Simulation summary

Crystal  Space group  Case  Theory  Surface energy [J m-2]
Lu2Mg2Si2Te(0001) surface  R-3m, No. 166  -  r²SCAN+rVV10  1.03
Nd11Ni4In9  Cmmm  (230) surface, no spin  r2SCAN  1.04
CuReO4(100) surface  Pnma, No. 62  -  r²SCAN+U+rVV10  0.48
SrSc2Os(010) surface  Cmcm, No. 63  -  r2SCAN  0.37
Ga2SeS(010) surface  Pmn21, No. 31  -  r²SCAN+rVV10  0.51
CsAl2SbTe2  P-4m2  (114) surface  r²SCAN+rVV10  0.46
KBa6CaBi3Te3(13-41) surface  R3, No. 146  -  r²SCAN+rVV10  0.59
LaV3O9(010) surface  Pna21, No. 33  -  PBEsol  0.27